* trigonal Pb2SnHf3O9 in P-3m1: HSEsol calculated smallest direct gap 3.118 eV
* SbB2N3 in P-3m1: rev-vdW-DF2 calculated smallest direct gap 1.745 eV